Simulation summary

Crystal; System; Method; Remark; Direction-averaged hole mass m_h (harmonic mean) [mₑ]
3R-CuInO2; under +4.5% shear between [1-100] and [11-20]; DFT-r2SCAN; doubtful; 2.197